HSE gives Ti₃SnO₈ (space group Immm, no. 71) (remark: doubtful: the cell and its end members may not have kept one structure) an alloy formation enthalpy from the P42/mnm parent compounds SnO₂ and TiO₂ of 26.75 meV atom⁻¹.